DFT results

monoclinic NaLi2Ca6N3Te3 in #12 was studied in hybrid DFT (HSE06), where its ΔH_mix relative to LiCa2NTe (P4/mmm) and NaCa2NTe (P4/mmm) equals 0.066 meV atom⁻¹.